{"compound": "P-6m2 MoP(0001) on P3221 SiO2(10-10)", "method": "r2SCAN+rVV10 with HSE06 band edges", "remark": "this method failed a lab check: a barrier's change between two metals on one substrate", "electron barrier [eV]": 3.32, "hole barrier [eV]": 4.55}
{"compound": "cubic MgAl2O4 (111)/monoclinic AlGa3N4 (010) [wurtzite (11-20)] junction", "method": "r2SCAN+rVV10", "work of separation [J/m²]": 2.21, "shortest distance across [Å]": 1.87, "interface dipole [eV]": -2.73}
{"compound": "tetragonal CuAl2 (110)/rhombohedral BaGeF6 (11-20) junction", "method": "r2SCAN+rVV10", "shortest distance across [Å]": 1.99, "interface dipole [eV]": 1.05}
{"compound": "Cr3Si on Si (111), with Ir segregated at the interface", "method": "DFT-r2SCAN", "interface energy [J/m²]": 1.03}